crystal	symmetry	case	theory	density of states within about 0.4 eV of the Fermi level [states/eV per atom]
In3NPAs	P3m1	neutral P vacancy, 24-atom cell	LDA	0.223
YTh3	Pm-3m	Hf substituting for Th, 1 in 24	r2SCAN	1.489